Formula, Space group, Method, Result
tetragonal AuFe2Sc5, I4/mcm, DFT-r2SCAN, plasma frequency 1.88 eV; rms Fermi velocity 2.03 ×10⁵ m/s; resistivity times mean free path 30.3 ×10⁻¹⁶ Ω m²; lowest plasma frequency 1.70 eV; highest plasma frequency 1.97 eV; resistivity times mean free path along best axis 27.5 ×10⁻¹⁶ Ω m²
rhombohedral Ag2Ca3Ga7, R-3m, DFT-r2SCAN, plasma frequency 5.47 eV; rms Fermi velocity 7.91 ×10⁵ m/s; resistivity times mean free path 13.9 ×10⁻¹⁶ Ω m²; lowest plasma frequency 4.15 eV; highest plasma frequency 6.02 eV; resistivity times mean free path along best axis 11.9 ×10⁻¹⁶ Ω m²
tetragonal Fe5Ni4, I4/mmm, DFT-r2SCAN, plasma frequency 6.39 eV; rms Fermi velocity 4.86 ×10⁵ m/s; resistivity times mean free path 8.49 ×10⁻¹⁶ Ω m²; lowest plasma frequency 6.31 eV; highest plasma frequency 6.54 eV; resistivity times mean free path along best axis 5.90 ×10⁻¹⁶ Ω m²
cubic Cu3O12Ru4, Im-3, r2SCAN+U, plasma frequency 2.98 eV; rms Fermi velocity 3.80 ×10⁵ m/s; resistivity times mean free path 21.8 ×10⁻¹⁶ Ω m²; spin polarisation of current -100 %
tetragonal PSe4Sn5, I4/mmm, r2SCAN+rVV10, plasma frequency 3.43 eV; rms Fermi velocity 6.40 ×10⁵ m/s; resistivity times mean free path 27.8 ×10⁻¹⁶ Ω m²; lowest plasma frequency 2.30 eV; highest plasma frequency 3.88 eV; resistivity times mean free path along best axis 21.9 ×10⁻¹⁶ Ω m²
CaCo2Ga2, I4/mmm, DFT-r2SCAN, plasma frequency 1.75 eV; rms Fermi velocity 2.82 ×10⁵ m/s; resistivity times mean free path 47.0 ×10⁻¹⁶ Ω m²; lowest plasma frequency 0.76 eV; highest plasma frequency 2.08 eV; resistivity times mean free path along best axis 33.7 ×10⁻¹⁶ Ω m²
orthorhombic Al4FeSr, Pmma, DFT-r2SCAN, plasma frequency 2.62 eV; rms Fermi velocity 4.10 ×10⁵ m/s; resistivity times mean free path 31.5 ×10⁻¹⁶ Ω m²; lowest plasma frequency 1.53 eV; highest plasma frequency 3.54 eV; resistivity times mean free path along best axis 16.9 ×10⁻¹⁶ Ω m²
orthorhombic Si2SnSr2, Cmmm, DFT-r2SCAN, plasma frequency 3.99 eV; rms Fermi velocity 7.50 ×10⁵ m/s; resistivity times mean free path 25.0 ×10⁻¹⁶ Ω m²; lowest plasma frequency 3.41 eV; highest plasma frequency 4.64 eV; resistivity times mean free path along best axis 19.7 ×10⁻¹⁶ Ω m²